DFT results

compound	case	method	remark	0 K thermochemical threshold energy [eV]
OH⁻ formation from Cu(OH)2 by gas-phase DEA with loss of neutral Cu(OH)	-	ωB97M-V//ωB97X-D3(BJ)	not checked against measurements; the double hybrid and the other functionals disagree	1.23
GaClI + Cl⁺ + 2e⁻ channel in the electron ionization of gas-phase GaCl2I	-	B2GP-PLYP-D3(BJ)//ωB97X-D3(BJ)	not checked against measurements	16.89
the gas-phase dissociative ionization e⁻ + Htriaz → triaz⁺ + H + 2 e⁻	parent molecule: 1,3-diisopropyltriazene, triaz: the neutral radical of the 1,3-diisopropyltriazenido ligand	ωB97M-V//ωB97X-D3(BJ)	-	10.50
gas-phase DEA channel TiF2(NH2) + e⁻ → TiF2⁻ + NH2	-	r²SCAN-D4//ωB97X-D3(BJ)	not checked against measurements	3.27
polar dissociation of an isolated MoF2Cl4 molecule to MoFCl4⁺ and F⁻ by electron impact	-	PBE0-D3(BJ)//ωB97X-D3(BJ)	not checked against measurements	8.88
gas-phase ion-pair formation e⁻ + PhEt → CH2Ph⁺ + CH3⁻ + e⁻	parent molecule: ethylbenzene	PBE0-D3(BJ)//ωB97X-D3(BJ)	not checked against measurements	10.54
polar dissociation of an isolated Si3H8 molecule to SiH(SiH3)2⁺ and H⁻ by electron impact	-	PBE0-D3(BJ)//ωB97X-D3(BJ)	not checked against measurements	10.36
the gas-phase ion-pair formation e⁻ + CrOF3 → CrF3⁺ + O⁻ + e⁻	-	B2GP-PLYP-D3(BJ)//ωB97X-D3(BJ)	not checked against measurements; spin-contaminated	12.97
dissociative attachment process e + SnFI → I⁻ + SnF in the gas phase	-	B2GP-PLYP-D3(BJ)//ωB97X-D3(BJ)	not checked against measurements	-0.06
gas-phase EI fragmentation RuF2(CO) + e⁻ → [RuF(CO)]⁺ + F + 2e⁻	-	B2GP-PLYP-D3(BJ)//ωB97X-D3(BJ)	not checked against measurements; a ground state's spin is unsure	12.99
IrF(OH) + F⁺ + 2e⁻ channel in the electron ionization of gas-phase IrF2(OH)	-	CCSD(T)//ωB97X-D3(BJ)	not checked against measurements	20.71
gas-phase dissociative electron attachment e⁻ + GaMe(NHMe) → GaMe + NHMe⁻	-	B2GP-PLYP-D3(BJ)//ωB97X-D3(BJ)	not checked against measurements	1.51